DFT results

With rev-vdW-DF2, we obtain for the band of the torsion of OH bonded to Si (one mode per cell) at the reacting site before the step O-SiHCl2* + H2O → O-SiHCl(OH)* + HCl (earlier: SiHCl3 binds at O-H and loses Cl as HCl) on amorphous SiO$_{2}$ slab bearing 4.1 OH per square nanometer of surface (1.5 nm² cell) (remark: such values missed their lab check in r2SCAN+rVV10; one small patch, and a learned potential made the glass; less sure, as it couples to atoms that were held) a harmonic vibrational wavenumber ν̃ of 536 1/cm.
Calculations on an O-site vacancy at the (010)-plane 180° domain wall in Pca2₁ orthorhombic HfO$_{2}$ (with the tetragonal pattern reversed and the polar layers in register, which is locally Pbca, charge +2, defect at (0.25, 0.25, 0.25) of the non-polar parent's cell, 4-fold O site, one defect per 53 Å² of wall) with PBEsol on r²SCAN+rVV10 geometries (remark: not checked against measurements; a lower form on the path isn't counted; uncorrected for its images' field, which can attract the wall) yield an energy of attraction between the defect and the domain wall (negative if they repel) of -0.003 eV.
Calculations on CH$_{3}$CH$_{2}$CH$_{2}$C* dissociation to CH$_{3}$CH$_{2}$CHC* + H* over the Ru/Si-terminated CsCl-type RuSi(110) slab with optB88-vdW//rev-vdW-DF2 (remark: the same calculation in rev-vdW-DF2 missed its lab check) yield an energy barrier for the surface reaction from the adsorbed initial state of 0.40 eV.
With PBEsol on HSE06 geometries, we obtain for a V$_{O}$ center in baddeleyite (ZrO$_{2}$) (charge +1, spin 1/2, on the O site with 3 Zr at a mean 2.09 Å, about C1 symmetry, nucleus: O with 3 Zr at 2.04 to 2.19 Å, 3.78 Å from the atom with the most spin) an isotropic ¹⁷O hyperfine constant A$_{iso}$ of -4.85 MHz, an anisotropic ¹⁷O hyperfine coupling constant b (A∥ = a + 2b) of -1.11 MHz, a quadrupolar coupling constant χ of oxygen-17 of 0.78 MHz and an atomic spin population (Voronoi partitioning) of 0.031 electrons.